Calculated properties

hcp Ru(0001) with a flat, clean surface, primitive surface cell | PBEsol + Boltzmann transport (remark: the same calculation in r2SCAN missed its lab check) | fraction of drift momentum lost in surface scattering, 1 - p (0 if specular) 0.033 | thickness-normalized surface resistivity contribution, Δρ·t per surface, thick film 0.24 μΩ cm nm | diffuse scattering fraction 1 - p before relaxation (0 for specular scattering) 0.034 | surface-scattering contribution to the resistivity–thickness product per surface, thick-film limit, for fully diffuse scattering (p = 0) 7.19 μΩ cm nm
CsCl-type NiAl(110) with one surface Ni vacancy per cell, 93 Å² surface cell | r2SCAN + Boltzmann transport (remark: this method missed its lab check on pure metals) | fraction of drift momentum lost in surface scattering, 1 - p (0 if specular) 0.385 | Δρ·d per surface, thick-film limit, averaged over current directions 5.33 μΩ cm nm | excess resistivity × film thickness per surface, thick-film limit, for current flow along [001] 5.21 μΩ cm nm | excess resistivity × film thickness per surface, thick-film limit, for current flow along [1-10] 5.44 μΩ cm nm | diffuse scattering cross section per defect 16.8 Å² | resistivity-thickness product increment from surface defects, per unit areal density (1 nm⁻²), referenced to the clean surface 2.32 μΩ cm nm
oxygen adsorption system on fcc copper (110) with one adsorbed atom per cell, 108 Å² surface cell | LAK + Boltzmann transport (remark: the same calculation in r2SCAN missed its lab check) | fraction of drift momentum lost in surface scattering, 1 - p (0 if specular) 0.398 | Δρ·d per surface, thick-film limit, averaged over current directions 5.24 μΩ cm nm | excess resistivity × film thickness per surface, thick-film limit, for current flow along [1-10] 4.50 μΩ cm nm | excess resistivity × film thickness per surface, thick-film limit, for current flow along [001] 6.00 μΩ cm nm | diffuse scattering cross section per defect 31.2 Å² | resistivity-thickness product increment from surface defects, per unit areal density (1 nm⁻²), referenced to the clean surface 4.11 μΩ cm nm
fcc Cu(111) under a graphene monolayer, 89 Å² surface cell | PBEsol + Boltzmann transport (remark: the same calculation in r2SCAN missed its lab check; the layer has no moiré or disorder to scatter from) | fraction of drift momentum lost in surface scattering, 1 - p (0 if specular) 0.201 | thickness-normalized surface resistivity contribution, Δρ·t per surface, thick film 2.32 μΩ cm nm
carbon adsorption system on fcc iridium (100) with one adsorbed atom per cell, 118 Å² surface cell | LAK + Boltzmann transport (remark: the same calculation in r2SCAN missed its lab check) | fraction of drift momentum lost in surface scattering, 1 - p (0 if specular) 0.416 | thickness-normalized surface resistivity contribution, Δρ·t per surface, thick film 3.13 μΩ cm nm | diffuse scattering cross section per defect 17.8 Å² | resistivity-thickness product increment from surface defects, per unit areal density (1 nm⁻²), referenced to the clean surface 1.33 μΩ cm nm
clean, atomically smooth (100) surface of body-centered cubic tungsten, 161 Å² surface cell | LAK + Boltzmann transport (remark: the same calculation in r2SCAN missed its lab check; the bare face reconstructs in this cell) | fraction of drift momentum lost in surface scattering, 1 - p (0 if specular) 0.361 | thickness-normalized surface resistivity contribution, Δρ·t per surface, thick film 8.27 μΩ cm nm | diffuse scattering fraction 1 - p before relaxation (0 for specular scattering) 0.586 | surface-scattering contribution to the resistivity–thickness product per surface, thick-film limit, for fully diffuse scattering (p = 0) 22.93 μΩ cm nm
H/RuAl(100) (CsCl type, Al termination, 1 adatom/cell), 142 Å² surface cell | r2SCAN + Boltzmann transport (remark: this method missed its lab check on pure metals; a wider cell would probably scatter more) | fraction of drift momentum lost in surface scattering, 1 - p (0 if specular) 0.033 | thickness-normalized surface resistivity contribution, Δρ·t per surface, thick film 0.27 μΩ cm nm | diffuse scattering cross section per defect 2.7 Å² | resistivity-thickness product increment from surface defects, per unit areal density (1 nm⁻²), referenced to the clean surface 0.23 μΩ cm nm
CsCl-type IrAl(110) with an ordered adlayer of one H atom per primitive surface cell, primitive surface cell | r2SCAN + Boltzmann transport (remark: this method missed its lab check on pure metals; the layer's order was imposed; the layer has no moiré or disorder to scatter from) | fraction of drift momentum lost in surface scattering, 1 - p (0 if specular) 0.270 | Δρ·d per surface, thick-film limit, averaged over current directions 11.73 μΩ cm nm | excess resistivity × film thickness per surface, thick-film limit, for current flow along [001] 2.19 μΩ cm nm | excess resistivity × film thickness per surface, thick-film limit, for current flow along [1-10] 21.00 μΩ cm nm
Al-terminated CsCl-type NiAl(111) under a thin melt-quenched SiO2 layer, layer of 40 atoms per nm², mean of 2 samples, 128 Å² surface cell | PBEsol + Boltzmann transport (remark: the same calculation in r2SCAN missed its lab check on pure metals; a learned potential made the layer) | fraction of drift momentum lost in surface scattering, 1 - p (0 if specular) 0.840 | thickness-normalized surface resistivity contribution, Δρ·t per surface, thick film 13.15 μΩ cm nm
Mo/Si-terminated A15 Mo3Si(100) under a thin melt-quenched TiN layer, layer of 44 atoms per nm², mean of 2 samples, 95 Å² surface cell | r2SCAN + Boltzmann transport (remark: this method missed its lab check on pure metals; a learned potential made the layer; so thin a layer can crystallize, which makes the result depend on the cell) | fraction of drift momentum lost in surface scattering, 1 - p (0 if specular) 0.751 | Δρ·d per surface, thick-film limit, averaged over current directions 14.99 μΩ cm nm | excess resistivity–thickness product per surface in the thick-film limit, along the less resistive of two orthogonal in-plane directions 14.39 μΩ cm nm | thick-film (ρ − ρ_bulk)·d per surface for current along the more resistive of two perpendicular in-plane axes 15.60 μΩ cm nm
fcc Rh(110) with one adsorbed Cl atom per cell, 123 Å² surface cell | PBEsol + Boltzmann transport (remark: the same calculation in r2SCAN missed its lab check) | fraction of drift momentum lost in surface scattering, 1 - p (0 if specular) 0.558 | Δρ·d per surface, thick-film limit, averaged over current directions 3.34 μΩ cm nm | excess resistivity × film thickness per surface, thick-film limit, for current flow along [1-10] 2.54 μΩ cm nm | excess resistivity × film thickness per surface, thick-film limit, for current flow along [001] 4.14 μΩ cm nm | diffuse scattering cross section per defect 9.4 Å² | resistivity-thickness product increment from surface defects, per unit areal density (1 nm⁻²), referenced to the clean surface 0.57 μΩ cm nm
N adatom on bcc Mo(111), one per surface cell, 155 Å² surface cell | r2SCAN + Boltzmann transport (remark: this method missed its lab check) | fraction of drift momentum lost in surface scattering, 1 - p (0 if specular) 0.897 | thickness-normalized surface resistivity contribution, Δρ·t per surface, thick film 10.35 μΩ cm nm | diffuse scattering cross section per defect -9.3 Å² | resistivity-thickness product increment from surface defects, per unit areal density (1 nm⁻²), referenced to the clean surface -1.07 μΩ cm nm
Al-terminated θ-CuAl2(110) with 8.0 F atoms per nm², deposited at random and annealed, mean of 2 samples, cut with its top layer 1.35 Å above the next (Al) layer, termination variant 1, 163 Å² surface cell | PBEsol + Boltzmann transport (remark: the same calculation in r2SCAN missed its lab check on pure metals) | fraction of drift momentum lost in surface scattering, 1 - p (0 if specular) 0.701 | Δρ·d per surface, thick-film limit, averaged over current directions 8.75 μΩ cm nm | excess resistivity × film thickness per surface, thick-film limit, for current flow along [001] 7.94 μΩ cm nm | excess resistivity × film thickness per surface, thick-film limit, for current flow along [1-10] 9.55 μΩ cm nm
L10 TiAl(111) under a thin melt-quenched TiN layer, layer of 43 atoms per nm², mean of 2 samples, 111 Å² surface cell | r2SCAN + Boltzmann transport (remark: this method missed its lab check on pure metals; a learned potential made the layer; so thin a layer can crystallize, which makes the result depend on the cell; a lower electronic state was found but not used) | fraction of drift momentum lost in surface scattering, 1 - p (0 if specular) 0.862 | Δρ·d per surface, thick-film limit, averaged over current directions 15.73 μΩ cm nm | excess resistivity × film thickness per surface, thick-film limit, for current flow along [1-10] 12.11 μΩ cm nm | excess resistivity × film thickness per surface, thick-film limit, for current flow along [11-2] 19.34 μΩ cm nm
thin melt-quenched Rh2O3 film on fcc Rh(110), layer of 45 atoms per nm², mean of 2 samples, 123 Å² surface cell | r2SCAN + Boltzmann transport (remark: this method missed its lab check; a learned potential made the layer) | fraction of drift momentum lost in surface scattering, 1 - p (0 if specular) 0.901 | Δρ·d per surface, thick-film limit, averaged over current directions 5.38 μΩ cm nm | excess resistivity × film thickness per surface, thick-film limit, for current flow along [1-10] 4.21 μΩ cm nm | excess resistivity × film thickness per surface, thick-film limit, for current flow along [001] 6.54 μΩ cm nm
bcc W(100) under a thin melt-quenched Ta layer, layer of 30 atoms per nm², mean of 2 samples, 161 Å² surface cell | PBEsol + Boltzmann transport (remark: the same calculation in r2SCAN missed its lab check; a learned potential made the layer; the bare face reconstructs in this cell; so thin a layer can crystallize, which makes the result depend on the cell; the samples are probably one ordered structure) | fraction of drift momentum lost in surface scattering, 1 - p (0 if specular) 0.612 | thickness-normalized surface resistivity contribution, Δρ·t per surface, thick film 10.59 μΩ cm nm